According to PET-OMAD-S (machine-learned potential), cesium thallium trichloride (Fm-3m, no. 225) (+2% [110] uniaxial strain) has an E_strain of 0.392 meV/atom and an applied uniaxial stress (σ > 0 for tension) of 0.187 GPa.

At the DFT-LDA level, Cd₃SeTe₂ (Imm2, no. 44) shows a volume per atom of 31.2 Å³ per atom.

At the GGA-PBE level, a nanosheet of lead monoxide shows a softest optical mode frequency at q = 0 (negative if unstable) of 78.48 1/cm.

According to MACE-MPA-0 (machine-learned potential), MnCoPd3Pt3 (Pmm2) (+2.25% shear strain between [010] and [100]) has an E_strain of 2.500 meV/atom and a τ_shear of 2.376 GPa.

At the Stillinger-Weber (force field) level, CdHg₂Se₃ (C222, no. 21) shows a K0 of 52 GPa.

According to PW91, SnSiO₄ (I-4, no. 82) has an enthalpy of formation of -2.05 eV/atom.

At the rVV10 level, MgGe₂PbO₅ (P3m1, no. 156) (pressure: 1.5 GPa) (remark: doubtful: the gap is so narrow that the bands may be crossed or inverted) shows a computed minimum direct band gap of 0.131 eV.

In the lab, InGaO3 (β-Ga2O3 type, C2/m) shows a band gap of 3.3 eV (approximate). According to HSE06@PBE, InGaO3 (R32) has a computed VBM–CBM gap of 3.22 eV.